Computed values

Within r²SCAN with HSE06's shift, amorphous In46Sn29Si25 oxide (remark: a learned potential made the glass) is found to have a n at 633 nm of 1.943.
amorphous In73Hf27 oxide was studied in r²SCAN with HSE06's shift (remark: a learned potential made the glass), where its n at 633 nm equals 2.104.
Within r²SCAN with HSE06's shift, Si57C43 glass (2.589 g/cc) (remark: a learned potential made the glass; this method failed a lab check: refractive index) is found to have a n at 633 nm of 3.430.
Within r²SCAN with HSE06's shift, 18.8In2O3-37.7ZnO-32.5SnO2-11Ga2O3 glass (mol%) (remark: a learned potential made the glass) is found to have a n at 633 nm of 2.065.